DFT results

At the DFT (r2SCAN) level, AlCuZr (P-62m, hexagonal) shows a lightness in the CIE L*a*b* color space of 79, a CIELAB a* of -1, a CIELAB yellow-blue coordinate b* of 1 and a CIELAB chroma of 1.
According to DFT (r2SCAN), HfP<sub>4</sub>Ti<sub>3</sub> (P3m1, trigonal) has a lightness in the CIE L*a*b* color space of 75, a CIELAB a* of 3, a CIELAB yellow-blue coordinate b* of 3 and a CIELAB chroma of 5.
According to DFT (r2SCAN), GdPb<sub>3</sub> (Pm-3m, cubic) has a lightness in the CIE L*a*b* color space of 87, a CIELAB a* of 2, a CIELAB yellow-blue coordinate b* of 2 and a CIELAB chroma of 3.
At the DFT (r2SCAN) level, CaS<sub>4</sub>Y<sub>4</sub> (C2/m, monoclinic) shows a lightness in the CIE L*a*b* color space of 77, a CIELAB a* of -4, a CIELAB yellow-blue coordinate b* of 25 and a CIELAB chroma of 25.
At the DFT (r2SCAN) level, AsP<sub>4</sub>Sc<sub>5</sub> (I4/m, tetragonal) shows a lightness in the CIE L*a*b* color space of 70, a CIELAB a* of 0.00, a CIELAB yellow-blue coordinate b* of 2 and a CIELAB chroma of 2.
According to DFT (r2SCAN), AuBa<sub>2</sub>Pd<sub>6</sub>Sb (C2/m, monoclinic) has a lightness in the CIE L*a*b* color space of 78, a CIELAB a* of -2, a CIELAB yellow-blue coordinate b* of 1 and a CIELAB chroma of 2.
According to DFT (r2SCAN), CoIrCuSi (F-43m) has a lightness in the CIE L*a*b* color space of 78, a CIELAB a* of 2, a CIELAB yellow-blue coordinate b* of 7 and a CIELAB chroma of 7.
At the DFT (r2SCAN) level, CaMg2Au8 (C2/m) shows a lightness in the CIE L*a*b* color space of 88, a CIELAB a* of 0.00, a CIELAB yellow-blue coordinate b* of 6 and a CIELAB chroma of 6.
According to DFT (r2SCAN), L10 GaTi (P4/mmm, tetragonal) has a lightness in the CIE L*a*b* color space of 74, a CIELAB a* of 1, a CIELAB yellow-blue coordinate b* of 1 and a CIELAB chroma of 2.
According to DFT (r2SCAN), YRh2 (Fd-3m) has a lightness in the CIE L*a*b* color space of 83, a CIELAB a* of 5, a CIELAB yellow-blue coordinate b* of 0.00 and a CIELAB chroma of 5.
According to DFT (r2SCAN), GeMg<sub>2</sub>Pt<sub>5</sub> (Pbam, orthorhombic) has a lightness in the CIE L*a*b* color space of 85, a CIELAB a* of -1, a CIELAB yellow-blue coordinate b* of 5 and a CIELAB chroma of 5.
At the DFT (r2SCAN) level, Ge<sub>2</sub>Ni<sub>7</sub>Si (I4/mmm, tetragonal) shows a lightness in the CIE L*a*b* color space of 82, a CIELAB a* of 0.00, a CIELAB yellow-blue coordinate b* of 10 and a CIELAB chroma of 10.